First-principles data

1. sodium copper sulfide NaCuS [P4/nmm]: LDA ΔHf -0.81 eV atom⁻¹
2. Mg2LaNi9 [R-3m]: GGA-PBE ΔHf -0.25 eV atom⁻¹
3. molybdenum aluminum nitride MoAlN2 [P4/mmm]: PET-OMAD-S (machine-learned potential) ΔHf -0.63 eV atom⁻¹
4. L12 NiPt3: PET-OMat-S (machine-learned potential) ΔHf -0.07 eV atom⁻¹
5. SiWO5 [Amm2]: LDA (remark: doubtful: it includes the strain energy of another functional's geometry) ΔHf -2.43 eV atom⁻¹
6. zirconium iron palladium silicide ZrFePdSi2 [I-4m2]: GGA-PBEsol (remark: doubtful: it includes the strain energy of another functional's geometry) ΔHf -0.75 eV atom⁻¹
7. lanthanum barium niobium oxide LaBa2NbO6 [Amm2]: SevenNet-0+D3(BJ) (machine-learned potential) ΔHf -2.99 eV atom⁻¹
8. MgLuIn3Tl3 intermetallic [P-4m2]: GGA-PBE (remark: doubtful: it includes the strain energy of another functional's geometry) ΔHf -0.05 eV atom⁻¹
9. manganese ruthenium palladium nitride Mn6RuPdN2 [P4/mmm]: GGA-PBE (remark: doubtful) ΔHf -0.24 eV atom⁻¹
10. TiSSe, 2D slab: MS2 ΔHf -1.32 eV atom⁻¹
11. BaBi2 intermetallic [P6/mmm]: GGA-PBE ΔHf -0.60 eV atom⁻¹
12. SnSi3C2Ge2 [P3m1]: GGA-PBEsol ΔHf 0.14 eV atom⁻¹
13. BaSrTiZrO6 [F-43m]: GGA-PBEsol ΔHf -3.31 eV atom⁻¹
14. Ni2FeMo intermetallic [P4/mmm]: GGA-PBE ΔHf -0.02 eV atom⁻¹
15. gold iron manganese oxide AuFeMn2O6 [R3]: GGA-PBE (remark: doubtful: it includes the strain energy of another functional's geometry) ΔHf -1.15 eV atom⁻¹
16. AlBP2 [P1], P1 order: GGA-PBEsol ΔHf -0.24 eV atom⁻¹